Within HSE06-D3(BJ)//r²SCAN+rVV10, tris(cyclopentadienyl)lanthanum adsorbed on a full inhibitor layer of aniline (bound by aniline + OH* → C6H6N* + H2O; 4.2 per nm²), less one molecule per cell, on a-HfO₂ with an OH site density of 6.7 sites/nm² (slab cell with a surface area of 1.19 nm²) (remark: not checked against measurements; one patch of a glass that a learned potential made) is found to have a non-dissociative adsorption energy (negative if bound) of -1.15 eV.